When the reaction 3 Pt(s) + Zn(C2H5)2(g) → Pt3Zn(s) + 3/2 C(s) + 5/2 CH4(g) is calculated with RPBE//rev-vdW-DF2 (remark: this method missed its lab check, putting depositions too far uphill), the ZPE-uncorrected reaction energy (electronic energies only) is -3.12 eV, the free energy change of the reaction at 200 °C, 1 bar of each gas is -3.89 eV, the free energy change of the reaction at 300 °C, 1 bar of each gas is -4.02 eV and the free energy change of the reaction at 400 °C, 1 bar of each gas is -4.16 eV.
When the band of the O-H stretch of weakly hydrogen-bonded OH bonded to Si (the lower in wavenumber of 2 such; one mode per cell) at the reacting site after the step O-Ru(C5H5)* + HCOOH → O-Ru(O2CH)* + CpH (earlier: RuCp2 binds at O-H and loses Cp as CpH) on α-cristobalite SiO₂(101) surface with 4.9 single silanol groups per nm² (slab model with a cell area of 1.6 nm²) is calculated with DFT (PBEsol) (remark: the product may have lower forms), the average length of the stretching bonds is 0.985 Å.
When a Ti substitutional on Y (Ti_Y) in cubic yttria (space group Ia-3) (charge +2, spin 1/2, on the Y site with 6 O at a mean 2.28 Å, about C1 symmetry, nucleus: Y with 6 O at 2.21 to 2.39 Å, 2.32 Å from the atom with the most spin) is calculated with PBEsol on HSE06 geometries, the atomic spin population (Voronoi partitioning) is -0.007 electrons.
We ran LC-ωPBE-D3(BJ)/SMD//B3LYP-D4 on the aqueous cleavage of the Si-Si bond of SiF2-Si on an edge of a ten-atom cage cut from silicon and capped with H, as on a (100) face (a cluster model of silicon) by NH2O⁻ (3 further explicit waters, etchant at 1 mol/L, associative path) (remark: this method missed its lab check; no saddle was found, so a constrained structure stands in for it) and found that its ΔG‡(TS1) vs. separated reactants (Si–O formation, 25 °C) is 29.7 kJ mol⁻¹ and its Gibbs energy of the fourth transition state relative to the separated reactants (Si-Si breaks, 25 °C) is -14.6 kJ/mol.
We ran r²SCAN+rVV10 on Pca21 ZrO₂ with N replacing 1.56% of the anions and Cl replacing 1.56% of the anions (Zr₃₂O₆₂NCl cell at its equilibrium lattice parameters) and found that its volume per cation is 34.24 Å3 and its average anion off-centering along the polar direction, relative to the fluorite sites is 0.294 Å.
When migration of the O atom from a deeper site toward the Si-terminated (110) surface of Mo₃Si (1.5 × 10¹⁴ O atoms/cm², migration from the most favorable site 2.15–4.3 Å deep to the most favorable one no deeper than 2.15 Å) is calculated with RPBE on rescaled rev-vdW-DF2 geometries (remark: not checked against measurements; not the effective barrier, as the route passes a lower minimum that would trap the atom), the transition-state energy relative to the initial state, excluding zero-point energy is 0.53 eV.
We ran LAK on r²SCAN geometries on Tl-doped Si₃Ge (P-4m2, 2.08% of Si sites substituted, 7.5×10²⁰ cm⁻³) (ordered alloy host, neutral periodic dopants, site surrounded by 2 Si and 2 Ge, undoped r2SCAN lattice kept, Wyckoff site symmetry mm2, no SOC) (remark: the same calculation in HSE06 missed its lab check; another form is close in energy, and other methods may prefer it) and found that its conductivity effective mass of the undoped host with the same number of holes in the rigid-band model is 0.359 mₑ and its unscreened ħω_p (undoped host, rigid bands, same hole concentration) is 1.70 eV.
We ran PBEsol ΔSCF on r²SCAN+rVV10 geometries on a surface Zr atom (bonded to 6 O, and to O of the adsorbate; 1.6 Å below the adsorbate-free surface's top heavy atom) beside intact adsorbed butanal on hydroxylated monoclinic ZrO2(-111), with 4.5 bridging OH per nm² (coverage 0.75 per nm²) (remark: its lab check passed, but had no case like this; a bond of the surface opens; less sure for a transition metal in a compound) and found that its EB(Zr 3d5/2) − EB(substrate Zr 3d5/2) is -0.07 eV.